Calculated properties

Ge2Sc2Se5 [P-3m1]
functional: DFT-r2SCAN
calculated minimum direct energy gap: 0.968 eV

ScAlSb2 [#160], (11-20) slab, thickness t = 6.7 Å
functional: DFT-PBE
remark: doubtful: the cell's symmetry or starting geometry may have kept it from a lower structure
calculated minimum direct energy gap: 0.372 eV